Within r2SCAN+rVV10, harmonic, K2CaGe2Te2O12 in P-3 is found to have a lowest zone-centre optical mode frequency calculated with r2SCAN (negative if imaginary) of 62 cm⁻¹, a highest optical phonon frequency at the Gamma point calculated with r2SCAN without LO/TO splitting of 735 cm⁻¹, a lowest r2SCAN phonon frequency at zone-boundary points q = G/2 (negative if imaginary) of 29 cm⁻¹, a most negative vibrational frequency with the r2SCAN meta-GGA (0 if all frequencies are real) of 0 cm⁻¹, a maximum phonon frequency (r2SCAN) of 738 cm⁻¹ and a ⟨ωph⟩ (r2SCAN) of 388 cm⁻¹. Br2Cl2S in No. 13 was studied in r2SCAN+rVV10, where its net magnetic moment μ equals 0.00 μB per atom. BiLiSe2 in No. 156 was studied in r²SCAN, where its ρ_calc equals 5.84 g/cm³, its formation energy ΔEcp relative to the most competing phases equals 8 meV atom⁻¹ and its cohesive energy (E_coh) equals 3.04 eV atom⁻¹. Within r²SCAN, PtGeS in P21/m is found to have an atomic volume of 19.2 Å3/atom. Ag3SbSr2 in No. 187 was studied in GGA-PBEsol, where its smallest principal value of the phonon-limited resistivity tensor at 300 K equals 21.81 μΩ cm, its resistivity anisotropy ρ_max/ρ_min equals 3.80, its phonon contribution to the electrical resistivity at 77 K (Ziman formula) equals 6.61 μΩ cm, its phonon-limited temperature coefficient of resistivity α (300 K) equals 0.34 % per K, its electron mean free time in the Drude model at 300 K equals 18.0 fs and its ħω_p (PBEsol) equals 3.06 eV. CaCuGe2Pd in No. 119 (wavelength: 633, thickness: 10) was studied in GGA-PBEsol, where its spectrally averaged (400–700 nm) volume-normalised absorption of a small nanosphere in water equals 22.3 μm² per μm³, its spectrally averaged (700–1350 nm) volume-normalised absorption of a small nanosphere in water equals 7.9 μm² per μm³ and its average interband ε2 from 800 to 2500 nm equals 18.7. Within r2SCAN+rVV10, AlSbTe2Zn2 in No. 44 is found to have a ρ_calc of 5.19 g/cm³, a formation energy ΔEcp relative to the most competing phases of 17 meV atom⁻¹ and a cohesive energy (E_coh) of 2.90 eV atom⁻¹. Within r2SCAN+rVV10, B4CaPt6 in No. 164 is found to have a net magnetic moment μ of 0.00 μB per atom. Within r²SCAN, Tc2Ti5Zn in No. 123 is found to have a computed energy band gap of 0.00 eV. Within r²SCAN, CMo2Si3Ti3 in No. 193 is found to have a computed energy band gap of 0.00 eV. Mg5PdAl3 in P-62m was studied in r²SCAN, where its formation energy per atom equals -0.13 eV atom⁻¹. Within r2SCAN+rVV10, CsBa2GeS4Cl in P21/c is found to have a ρ_calc of 4.10 g/cm³, a formation energy ΔEcp relative to the most competing phases of -14 meV atom⁻¹ and a cohesive energy (E_coh) of 4.43 eV atom⁻¹. When CsBa2GeS4Cl (monoclinic) is measured, the density is 4.077 g/cm³ (calculated from X-ray cell). CaLa2S4 in No. 122 was studied in HSE, where its computed energy band gap equals 3.06 eV. In experiments on CaLa2S4 (Th3P4 type, I-43d), the band gap is 2.7 eV (powder). Within r²SCAN, Hg5Sr in No. 191 is found to have a formation energy per atom of -0.23 eV atom⁻¹. L-SbOF in Pnma was studied in HSE, where its computed energy band gap equals 4.22 eV. Within r²SCAN, NbPtSi in No. 62 is found to have a fraction of incident solar radiation absorbed by a flat surface of 48 %, a plasmonic figure of merit −ε′/ε″ at 633 nm of 0.00, an optical reflectance for 633 nm light of 51 % and a visible light transmittance of a film 10 nm thick of 21 %.